{"compound": "amorphous InGaZnO4 of low density (5.24 g/cm³)", "system": "O vacancy holding one H (charge 0; as H on metal; the missing O was bonded to 2 In, 1 Ga and 1 Zn; nearest metals Zn at 1.7 Å, Ga at 1.9 Å, In at 2.3 Å, In at 2.6 Å and In at 3.9 Å)", "method": "HSE06", "remark": "not checked against measurements; a learned potential made the glass", "energy relative to the mean of the two neighbouring charge states (positive if this form is never stable) [eV]": 1.09}
{"compound": "4H-silicon carbide", "system": "Er_Si, 4H polytype, quasi-cubic Si site, q = +1, spin moment 2 μB, defect density 1e20 cm⁻³, without phonon-carrier scattering", "method": "PBEsol (partly with r2SCAN force constants) + T-matrix and Boltzmann transport", "remark": "the same calculation in r2SCAN missed its lab check on dopants that give free carriers; the defect's scattering is probably a little low; leaves out scattering by the defect's spin or reorientation; rough, as its electronic state depends on the k-points; sensitive to a small gap between the defect's levels", "lattice thermal conductivity at 300 K (perpendicular to c) [W/(m K)]": 120, "lattice thermal conductivity at 300 K (along c) [W/(m K)]": 109}
{"compound": "bare Pt(111)", "system": "ordered monolayer of the phosphonic acid C4H11O3P (R-PO(OH)2 → RPO3* + H2, R = butyl)", "method": "optB88-vdW on rev-vdW-DF2 geometries", "remark": "not checked against measurements; a small difference, which magnifies errors", "reaction energy per added molecule (on going from 3.75 to 4.28 per nm², negative if favourable) [eV]": -0.6, "reaction energy per added molecule (on going from 4.28 to 5.00 per nm², negative if favourable) [eV]": -0.1}
{"compound": "amorphous oxide with a metal composition of In:Ga:Zn = 2:1:2", "system": "Zn atom (bonded to 4 O; 3.02 Å from the defect) at interstitial H (charge -1; as a hydroxyl; nearest metals In at 2.7 Å, Zn at 2.7 Å, Zn at 2.7 Å, Ga at 2.9 Å and Zn at 3.0 Å)", "method": "HSE06 on r2SCAN geometries", "remark": "such values missed their lab check; a learned potential made the glass; metals trap two of the electrons, and in HSE06 such forms are almost never as stable as charge +1; includes a lasting rearrangement of the glass", "quadrupole coupling C_Q of ⁶⁷Zn [MHz]": 21.6}
{"compound": "β-silicon nitride", "system": "C_Si–Ge_Si center, charge -1, spin 1/2, about C1 symmetry, nucleus: Si with 4 N at 1.73 to 1.77 Å, 2.99 Å from the atom with the most spin", "method": "r2SCAN on HSE06 geometries", "net spin on the atom (in its Voronoi cell) [electrons]": 0.023}
{"compound": "a-GaZnO (Ga:Zn = 1:2)", "system": "O atom (bonded to 2 Ga and 1 Zn; 3.12 Å from the defect) at an O vacancy holding one H (charge -1; as H on metal; the missing O was bonded to 1 Ga and 3 Zn; nearest metals Zn at 1.3 Å, Ga at 1.7 Å, Zn at 2.0 Å, Zn at 2.1 Å and Zn at 3.2 Å)", "method": "LAK on r2SCAN geometries", "remark": "such values missed their lab check; a learned potential made the glass; it may ionize in a larger cell; metals trap two of the electrons, and in HSE06 such forms are almost never as stable as charge +1", "quadrupole coupling C_Q of ¹⁷O [MHz]": -3.50}
{"compound": "S substituting for Si at the tetragonal WSi2(110)/N-terminated TiN(111) coincidence interface", "system": "substituting for Si on the interface plane, one solute atom per 0.71 nm², matched at 4:9 surface cells, rotated by 0.2°, TiN strained by 1.2% and 0.4%", "method": "r2SCAN", "remark": "not checked against measurements; an idealized interface, with no sites tried inside the TiN", "segregation energy from a substitutional site in bulk WSi2 (negative if bound) [eV]": -1.45}
{"compound": "a-InZnO (In:Zn = 1:3)", "system": "O atom (bonded to 4 Zn; to 3 Zn without the defect; 3.65 Å from the defect) at interstitial H (charge +1; as a hydroxyl; nearest metals Zn at 2.3 Å, Zn at 2.5 Å, In at 2.8 Å, In at 2.8 Å and In at 3.0 Å)", "method": "HSE06 on r2SCAN geometries", "remark": "such values missed their lab check; a learned potential made the glass; includes a lasting rearrangement of the glass", "quadrupole coupling C_Q of ¹⁷O [MHz]": 2.45}
{"compound": "Si-terminated bare CoSi2(111) surface (outermost trilayer Si-Co-Si)", "system": "Mo atom (in Cl2MoO; bonded to O and 2 Cl, and to 3 Si and 2 Co of the surface) of reacted MoOCl4 (split into Cl2MoO (on Co and Si), Cl (on Si) and Cl (on Co and Si)), areal coverage of 0.91 per square nanometer", "method": "r2SCAN+rVV10", "remark": "other products may be lower", "longest bond length Mo-Co (to the surface) [Å]": 2.67, "height above the adsorbate-free surface's top heavy atom [Å]": 1.1}
{"compound": "gas-phase silylation Ir(cod)Cp + SiH4 → Ir(SiH3)(cod) + CpH", "system": "cod: 1,5-cyclooctadiene", "method": "transition-state theory with Eckart tunneling on ωB97M-V//ωB97X-D3(BJ)", "remark": "not checked against measurements; in ωB97M-V at 300 °C it's limited by the products' separation, so only an upper bound; a lower saddle may exist", "log10 of the reaction probability per collision (100 °C, high-pressure limit)": -26.4, "log10 of the reaction probability per collision (200 °C, high-pressure limit)": -20.3, "log10 of the reaction probability per collision (300 °C, high-pressure limit)": -16.4, "log10 of the reaction probability per collision (400 °C, high-pressure limit)": -14.2}
{"compound": "reaction Rh(hfac)(CO)2* → Rh(CO)2* + hfac* on Rh(211) precovered with 4.5 Si per nm²", "system": "1.78 nm² cell, hfac: hexafluoroacetylacetonate", "method": "r2SCAN+rVV10//rev-vdW-DF2", "remark": "the same calculation in rev-vdW-DF2 missed its lab check on clean surfaces' barriers; DFT didn't follow the whole path; the slab's lower magnetic state isn't used", "activation barrier from the adsorbed reactant [eV]": 0.54, "energy of the transition state relative to the gas-phase reactant [eV]": -3.79}
{"compound": "MgF2(110) surface", "system": "ligand transfer F* + BCl3 → Cl* + BFCl2, which hands Cl to a top Mg atom (originally bonded to 5 F; already with 1 Cl in place of as many F), in-plane supercell area: 1.58 nm2", "method": "ωB97M-V//r2SCAN+rVV10", "remark": "r2SCAN+rVV10 missed its lab check on barriers; a lower path may exist", "activation barrier (from the adsorbed state) [eV]": 1.03, "transition-state energy (relative to the separated reactants) [eV]": -0.06, "reverse barrier (from the adsorbed products) [eV]": 0.33}
{"compound": "Ni at the coincidence-site interface formed by Mo(110) and 3C-SiC(111) with Si termination", "system": "1 solute per 0.84 nm², 6:5 surface unit cell match, twist angle 19.5°, SiC strain 2.3% and 0.2%", "method": "r2SCAN", "remark": "not checked against measurements; an idealized interface, with no sites tried inside the SiC", "free-surface segregation energy from a substitutional site in bulk Mo (negative if bound) (solute on the Mo fracture surface) [eV]": -1.25}
{"compound": "Si2N2O on Si(001)", "system": "O atom (bonded to 2 Si at 1.59 to 1.66 Å with an angle of 167°; 2.6 Å from the defect's centre; 0.3 Å into the amorphous Si2N2O from the interface) at an O vacancy (charge 0; 0.1 Å into the Si from the interface) in a stack", "method": "PBEsol ΔSCF on HSE06 geometries", "remark": "atoms' shifts narrowly missed their lab check; one small model of the interface", "core-level O 1s binding-energy shift (relative to the mean line inside the amorphous Si2N2O without the defect) [eV]": 0.07, "initial-state part of the O 1s shift (relative to the mean line inside the amorphous Si2N2O without the defect) [eV]": 0.59, "final-state (screening) part of the O 1s shift (relative to the mean line inside the amorphous Si2N2O without the defect) [eV]": -0.52}
{"compound": "H interstitial near the amorphous HfO2/amorphous In2O3 interface", "system": "2.3 Å from interface 1 in a-In2O3, bonded to 1 O for q = +1 and to 2 In for q = -1, EF at the VBM of a-In2O3, relative to H2 molecules", "method": "r2SCAN", "remark": "one site in one model; includes a wider rearrangement of the stack; not checked against measurements", "formation energy (charge +1) [eV]": -2.35}
{"compound": "beta-Ga2O3", "space_group": "C2/m", "system": "Fe on Ga's site next to Mg on Ga's site, charge -1, spin 5/2, on the Ga site with 6 O at a mean 2.00 Å and the Ga site with 6 O at a mean 2.00 Å, about C1 symmetry, nucleus: Ga with 4 O at 1.81 to 1.87 Å, 3.26 Å from the atom with the most spin", "method": "DD-PBE0 on HSE06 geometries", "quadrupole coupling eQVzz/h of ⁶⁹Ga [MHz]": -17.7, "net spin on the atom (in its Voronoi cell) [electrons]": 0.009}
{"compound": "single hydrogen atom at an oxygen vacancy site in amorphous In-Al-Zn oxide, cation ratio In:Al:Zn = 3:1:2", "method": "DD-PBE0", "remark": "a learned potential made the glass; not checked against measurements; leaves out levels buried in the valence band; some of its traps are shallow in r2SCAN, and may ionise in a larger cell", "standard deviation over sites of the filled Kohn-Sham defect level (charge -1) [eV]": 0.27}
{"compound": "ruthenium metal", "space_group": "P63/mmc", "system": "Cu_Ru + B_i defect complex, supercell with 96 lattice sites", "method": "RPBE on rescaled r2SCAN geometries", "remark": "not checked against measurements; only an order of magnitude, with no vibrational entropy", "log10 of the equilibrium pairing constant (the pairs' concentration over the product of the lone atoms', all per host atom, in dilute solution at 100 °C)": 3.2, "log10 of the equilibrium pairing constant (the pairs' concentration over the product of the lone atoms', all per host atom, in dilute solution at 400 °C)": 2.3}
{"compound": "amorphous oxide with a metal composition of In:Ga:Zn = 3:2:1", "system": "O atom (bonded to 3 Ga and 1 Zn at 1.89 to 2.35 Å), melt-quench model no. 4, without defects", "method": "r2SCAN with semicore states", "remark": "such values missed their lab check; a learned potential made the glass", "quadrupole coupling C_Q of ¹⁷O [MHz]": 4.30}
{"compound": "C at the Ir/TaN coincidence phase boundary, (111) plane of Ir against the N-terminated (0001) plane of WC-type TaN", "system": "1 solute per 1.02 nm², 16:13 surface unit cell match, twist angle 13.9°, TaN strain 2.7% and 2.7%", "method": "PBEsol", "remark": "the same calculation in r2SCAN missed its lab check; an idealized interface, with no sites tried inside the TaN; the fracture surfaces are metastable", "Rice-Wang change in the work of separation per solute atom (negative if embrittling) (solute on the TaN fracture surface) [eV]": 0.37}
{"compound": "chlorine substituting for oxygen in amorphous gallium zinc oxide with Ga:Zn = 1:5", "system": "avg. over sites", "method": "r2SCAN", "remark": "a learned potential made the glass; not checked against measurements", "reaction energy of filling the O vacancy (negative if favourable) (from ½Cl2, charge 0 when empty and +1 when filled, Fermi level at the conduction band minimum) [eV]": -2.35, "reaction energy of filling the O vacancy (negative if favourable) (from ½Cl2, charge +2 when empty and +1 when filled, Fermi level at the conduction band minimum) [eV]": -2.75}
{"compound": "Sb-doped 2H-MoSe2 (P63/mmc) with 2.08% of Se sites substituted (6.7×10²⁰ cm⁻³)", "system": "periodically doped bulk layered solid, neutral dopants, cell held at the pristine r2SCAN+rVV10 size and shape, no spin-orbit interaction", "method": "LAK on r2SCAN+rVV10 geometries", "remark": "not checked against measurements; the sampled k-points may miss some valleys", "Fermi level below the valence band edge [eV]": 0.237, "Fermi level below the conduction band edge [eV]": 1.243}
{"compound": "zinc(II) oxide", "space_group": "P63mc", "system": "wurtzite phase, sheared on the (0001) plane in the [1-100] direction under 4 GPa constant confining pressure, remaining stresses relaxed, stress and strain measured from the hydrostatically compressed state", "method": "HSE06 on r2SCAN geometries", "remark": "not checked against measurements", "ideal shear strength (estimated at r2SCAN's peak strain) [GPa]": 8.38}
{"compound": "hydroxylated α-Al2O3(0001) with a bridging OH density of 15.3 nm⁻²", "system": "band of the antisymmetric Hf-O stretch of OH bonded to Hf (the lower in wavenumber of 2 such; one mode per cell) at the reacting site before the step O-H* + O-Hf(OH)3* → (O)2Hf(OH)2* + H2O (earlier: HfCl4 binds at O-H and loses Cl as HCl, then H2O replaces the grafted group's Cl with OH, releasing HCl (three times)), slab model with a cell area of 1.4 nm²", "method": "rev-vdW-DF2", "remark": "not checked against measurements; less sure, as it couples to atoms that were held", "infrared intensity (per cell, field normal to the surface) [km/mol]": 7.7}